Calculated properties

## (1 1 0)-oriented TiS surface [No. 109], 11.3 Å thick film
r²SCAN+D3(BJ)-ATM results
ionization potential: 3.2 eV

## (11-20)-oriented KLiHgF6 surface [No. 149], 5.4 Å thick film
DFT (PBEsol) results
ionization potential: 7.9 eV

## (1 0 0)-oriented RbSrCl3 surface [No. 62], 7.9 Å thick film
SOGGA results
ionization potential: 6.7 eV

## (1 0 0)-oriented AgZn2AlSe4 surface [No. 121], 14.4 Å thick film
HSE06 hybrid DFT results
ionization potential: 6.4 eV